| formula | symmetry | system | functional | remark | ω_max(Γ) [cm-1] | observed |
|---|---|---|---|---|---|---|
| trigonal Ni₅Co₂SiGe₃ | P3m1 | - | MACE-MPA-0 (machine-learned potential) | without LO-TO splitting | 350 | - |
| trigonal Mg₂Y₃Al intermetallic | P3̄m1 | - | PBEsol | without LO-TO splitting | 243 | - |
| C6H6N2O2Te | P-1 | at 2 GPa | rVV10 | without LO-TO splitting | 3332 | - |
| Sr2MgPd4Sb3 | P-4m2 | - | PET-MAD-S 1.6 (machine-learned potential) | without LO-TO splitting | 228 | - |
| tetragonal rubidium manganese sulfide (RbMnS₂) | I4̄m2 | - | PET-OMat-S (machine-learned potential) | not the ground state; without LO-TO splitting | 292 | - |
| trigonal SnSi₃CGe₃ | P3m1 | - | GFN1-xTB (tight binding) | without LO-TO splitting | 768 | - |
| monoclinic Rh₆AgCu intermetallic | C2/m | - | SevenNet-0 (machine-learned potential) | without LO-TO splitting | 193 | - |
| tetragonal Ti₃Co₂Cu₂ intermetallic | I4/mmm | - | MACE-MPA-0 (machine-learned potential) | without LO-TO splitting | 288 | - |
| TaNbNiAl | F-43m | - | PET-OMat-S (machine-learned potential) | without LO-TO splitting | 276 | - |
| monoclinic C₆H₆N₂O₄Se | Cc | - | SevenNet-0+D3(BJ) (machine-learned potential) | without LO-TO splitting | 3228 | - |
| tetragonal lutetium copper sulfide (Lu₂Cu₂S₅) | P4₂/m | - | PET-OMat-S (machine-learned potential) | without LO-TO splitting | 328 | - |
| CuSeO3 | P21/m | - | SevenNet-0 (machine-learned potential) | without LO-TO splitting | 833 | - |
| CaInF6 | Fm-3m | - | PBEsol | without LO-TO splitting | 528 | - |
| CaPtP6 | C2/m | - | PET-OMat-S (machine-learned potential) | without LO-TO splitting | 471 | - |
| tetragonal V₃W₂Al intermetallic | P4/mmm | - | PET-OMat-S (machine-learned potential) | without LO-TO splitting | 333 | - |
| orthorhombic hafnium tantalum tungsten silicide (HfTaW₂Si₄) | Pmmm | - | PET-OMat-S (machine-learned potential) | without LO-TO splitting | 398 | - |
| trigonal manganese gallium silicide (Mn₂Ga₂Si) | P3̄m1 | - | PBEsol | without LO-TO splitting | 398 | - |
| monoclinic Si (silicon) | C2/m | - | GFN1-xTB (tight binding) | without LO-TO splitting | 464 | Si (Fd-3m): highest zone-centre phonon = 523 cm⁻¹ (298 K, Raman scattering) |
| SrPdO3 | P63/mmc | - | PET-MAD-S 1.6 (machine-learned potential) | without LO-TO splitting | 641 | - |
| LiHg2TlTe4 | I-42m | - | SG4 | without LO-TO splitting | 331 | - |
| rhombohedral copper aluminum indium oxide (Cu₂AlInO₄) | R3̄m | - | PBEsol | without LO-TO splitting | 767 | - |
| monoclinic SrCF | C2/m | - | PBEsol | without LO-TO splitting | 1887 | - |
| triclinic C₂₀H₁₀N₂ | P1̄ | pressure: 4 GPa | rVV10 | doubtful: the cell isn't fully relaxed; without LO-TO splitting | 3186 | - |
| monoclinic C₂As₄O₄Se₃ | C2/c | - | rVV10 | without LO-TO splitting | 1428 | - |